First-principles data

Calculations on a free-standing (100) slab of polar orthorhombic (Pca21) ZrO2 with 6 cation layers (polar axis c, 1×2 cell, bare, doped with 1 Al for Zr and 1 F for O per 51 Å² cell, dopants in the outermost cation layer) with LDA on r²SCAN+rVV10 geometries (remark: not checked against measurements; the doped film is only metastable) yield an energy of solution per Al ion, corundum and HF taken up, monoclinic ZrO2 and H2O given off of -1.481 eV per Al and a dopant-induced shift in the vacuum-level step ΔE_vac (dopant side minus far side) of 0.72 eV.
Calculations on an unsupported (110) slab of rutile TiO2 (space group P42/mnm) containing 6 cation layers (2×1 cell, bare, doped with 1 Al for Ti and 1 interstitial H per 38 Å² cell, dopants in the second cation layer) with r²SCAN+rVV10 (remark: not checked against measurements) yield a solution energy (taking up corundum and H2O and giving off rutile TiO2) of -0.189 eV per Al and a dopant-induced shift in the vacuum-level step ΔE_vac (dopant side minus far side) of 0.09 eV.
Calculations on a free-standing (111) slab of polar orthorhombic (Pca21) HfO2 with 6 cation layers (polar axis c, 1×2 cell, with 2 × (OH⁻ added on the positive face and H⁺ added on the negative face), doped with 2 Al for Hf and 1 O vacancy per 90 Å² cell, dopants in the outermost cation layer at the polarization's negative face) with r²SCAN+rVV10 (remark: not checked against measurements; includes a lasting rearrangement of the host) yield an Al solution energy referenced to α-Al2O3 and m-HfO2 of 0.532 eV per Al.